{"formula": "H-containing amorphous SiBCN (8 at.% H, simulated as Si28B24N54C8H10)", "case": "reaction Si-C + H2 → Si-H + H-C of one molecule with one Si-C bond, one reaction site chosen for its low-lying saddle point, scissile bond 1.82 Å, target Si with a first shell of 3 N and 1 C, leaving C with 1 B and 2 Si at 106° and 133° to the scissile bond", "xc": "r2SCAN+rVV10", "remark": "this method missed its lab check on reaction energies; the glass is a bond-switching model; other bonds change too; this glass's gap and easiest reactions may be those of defects; the attacked bond doesn't fully break; counted from a lower form of the glass", "free energy of reaction (each gas at 1 bar, 25 °C) [eV]": 0.84, "free energy of reaction (each gas at 1 bar, 400 °C) [eV]": 1.34, "free energy of reaction (each gas at 1 bar, 900 °C) [eV]": 2.02}
{"formula": "a-SiCN:H (39 at.% H, Si36N22C28H54)", "case": "reaction Si-CH3 + HBr → Si-Br + CH4 of one molecule with one Si-CH3 bond, one bond selected for low E_product, r = 1.87 Å, θ(Si–C–X) = 110°/111°/113°, nearest neighbors of attacked Si: 2 N and 2 C, of leaving C: 3 H and 1 Si", "xc": "r2SCAN+rVV10", "remark": "this method missed its lab check on reaction energies; the glass is a bond-switching model", "free energy of reaction (each gas at 1 bar, with the by-product removed to the gas, 25 °C) [eV]": -1.25, "free energy of reaction (each gas at 1 bar, with the by-product removed to the gas, 400 °C) [eV]": -1.21, "free energy of reaction (each gas at 1 bar, with the by-product removed to the gas, 900 °C) [eV]": -1.12}
{"formula": "MgSiO3 (amorphous)", "case": "reaction Si-O + HF → Si-F + H-O of one molecule with one Si-O bond, at a representative 1.62 Å Si–O bond, with the attacked Si coordinated by 4 O, and the leaving O by 1 Si and 2 Mg at 98° and 130° to that bond", "xc": "r2SCAN+rVV10", "remark": "this method missed its lab check on reaction energies; a learned potential made the glass; other bonds change too; the search is unsure in glasses with a metal", "free energy of reaction (each gas at 1 bar, 25 °C) [eV]": 0.29, "free energy of reaction (each gas at 1 bar, 400 °C) [eV]": 0.85, "free energy of reaction (each gas at 1 bar, 900 °C) [eV]": 1.57}
{"formula": "methylated silica glass (SiCOH) with three Si atoms for every two methyl groups (simulation cell Si27C18O45H54)", "case": "reaction Si-CH3 + H2 → Si-H + CH4 of one molecule with one Si-CH3 bond, at one 1.84 Å Si–C linkage selected for a low-energy saddle point, target Si bonded to 3 O and 1 C, leaving C to 3 H and 1 Si, with Si–C–X angles of 110°, 111° and 112°", "xc": "r2SCAN+rVV10", "remark": "this method missed its lab check on reaction energies; the glass is a bond-switching model", "free energy of reaction (each gas at 1 bar, with the by-product removed to the gas, 25 °C) [eV]": 0.12, "free energy of reaction (each gas at 1 bar, with the by-product removed to the gas, 400 °C) [eV]": 0.08, "free energy of reaction (each gas at 1 bar, with the by-product removed to the gas, 900 °C) [eV]": 0.08}
{"formula": "hydrogenated amorphous silicon carbide (SiC:H) with 42% H (modelled as Si40C44H60)", "case": "reaction Si-H + HF → Si-F + H2 of one molecule with one Si-H bond, at one 1.5 Å bond picked for a low product, with the attacked Si bonded to 1 H and 3 C, and the leaving H to 1 Si", "xc": "r2SCAN+rVV10", "remark": "this method missed its lab check on reaction energies; the glass is a bond-switching model", "free energy of reaction (each gas at 1 bar, with the by-product removed to the gas, 25 °C) [eV]": -1.60, "free energy of reaction (each gas at 1 bar, with the by-product removed to the gas, 400 °C) [eV]": -1.52, "free energy of reaction (each gas at 1 bar, with the by-product removed to the gas, 900 °C) [eV]": -1.44}
{"formula": "H-containing amorphous SiOCN (11 at.% H, simulated as Si40O40N18C10H14)", "case": "reaction Si-N + HF → Si-F + H-N of one molecule with one Si-N bond, for one 1.75 Å bond chosen to give a low-energy product, with 2 O plus 2 N around the Si under attack and 3 Si around the leaving N, at 125° and 126° to the bond", "xc": "r2SCAN+rVV10", "remark": "this method missed its lab check on reaction energies; the glass is a bond-switching model", "free energy of reaction (each gas at 1 bar, 25 °C) [eV]": -1.21, "free energy of reaction (each gas at 1 bar, 400 °C) [eV]": -0.64, "free energy of reaction (each gas at 1 bar, 900 °C) [eV]": 0.09}
{"formula": "borophosphosilicate glass with three B and two P to 14 Si (modelled as Si28B6P4O75)", "case": "reaction Si-O + H2O → Si-OH + H-O of one molecule with one Si-O bond, at one 1.62 Å bond picked for a low transition state, with the attacked Si bonded to 4 O, and the leaving O to 2 Si at an angle of 133° to the bond", "xc": "r2SCAN+rVV10", "remark": "this method missed its lab check on reaction energies; the glass is a bond-switching model", "free energy of reaction (each gas at 1 bar, 25 °C) [eV]": -0.03, "free energy of reaction (each gas at 1 bar, 400 °C) [eV]": 0.59, "free energy of reaction (each gas at 1 bar, 900 °C) [eV]": 1.37}
{"formula": "glassy phosphosilicate network of composition Si32P4O74 with 0.125 P atoms per Si", "case": "reaction P=O + HF → P(F)-OH of one molecule with one P=O bond, one typical 1.45 Å bond, attacked P center with r_P–O = 1.45/1.55/1.55/1.59 Å, O of P=O coordinated by 1 P", "xc": "r2SCAN+rVV10", "remark": "this method missed its lab check on reaction energies; the glass is a bond-switching model", "free energy of reaction (each gas at 1 bar, 25 °C) [eV]": 0.60, "free energy of reaction (each gas at 1 bar, 400 °C) [eV]": 1.20, "free energy of reaction (each gas at 1 bar, 900 °C) [eV]": 1.97}